First-principles data

Q: What does DFT-PBEsol give for MnNi6Pt (space group Fm-3m) (under uniaxial strain of +2.25% in the [001] direction)?
A: The N(E) within ~0.2 eV of E_F is 1.229 states/eV per atom, the max. atomic spin moment m_s is 3.439 μ_B, the E_strained − E_unstrained is 3.052 meV/atom and the stress along the uniaxial loading direction (positive for tension) is 3.978 GPa.

Task: estimate the DFT-PBEsol result for AgNiPt2 (space group P4/mmm).
Answer: N(E) within ~0.2 eV of E_F 1.051 states/eV per atom, Fermi-surface average of v_F 3.416 10⁵ m/s, spin polarisation of the electronic states near the Fermi level -29.52 % and max. atomic spin moment m_s 0.711 μ_B

Q: What does DFT-PBEsol give for Mn2Nb2ScTa (space group Imm2) (pressure: 5 GPa)?
A: The N(E) within ~0.2 eV of E_F is 0.721 states/eV per atom.

Task: estimate the DFT-PBEsol result for WHfO4 (space group I-4m2) (at 5 GPa).
Answer: N(E) within ~0.2 eV of E_F 0.362 states/eV per atom

Task: estimate the DFT-PBE result for Ca (space group Im-3m).
Answer: N(E) within ~0.2 eV of E_F 1.585 states/eV per atom, Fermi-surface average of v_F 3.164 10⁵ m/s, elastic stiffness constant C11 13.80 GPa, elastic stiffness constant C12 17.63 GPa and elastic stiffness constant C44 11.89 GPa

Q: What does PBE+D3(BJ) give for Ga3InTe4 (space group P3m1) (under biaxial strain of +3% in the (0001) plane) (remark: doubtful)?
A: The N(E) within ~0.2 eV of E_F is 0.025 states/eV per atom.

Measurements on Na (Im-3m) find a plasma energy of 5.71 eV (bcc, optical).
Q: What does DFT (LDA) give for body-centered cubic Na?
A: The N(E) within ~0.2 eV of E_F is 0.434 states/eV per atom, the Fermi-surface average of v_F is 10.98 10⁵ m/s, the free-carrier plasma energy averaged over all directions is 6.272 eV and the direction-averaged ρλ is 13.24 10⁻¹⁶ Ω m².

Q: What does SCAN give for MoSi6W2 (space group C2/m) (under biaxial strain of -4.5% in the (001) plane)?
A: The N(E) within ~0.2 eV of E_F is 0.095 states/eV per atom.